Computed values

r²SCAN+rVV10 predicts that non-crystalline Hf<sub>0.6</sub>Al<sub>0.2</sub>Zr<sub>0.14</sub>Si<sub>0.06</sub>O<sub>1.9</sub> (remark: a learned potential made the glass) has a ρ of 7.49 g/cm3.
r²SCAN+rVV10 predicts that non-crystalline Zn<sub>0.69</sub>Ga<sub>0.19</sub>Sn<sub>0.12</sub>O<sub>1.22</sub> (remark: a learned potential made the glass) has a ρ of 5.71 g/cm3.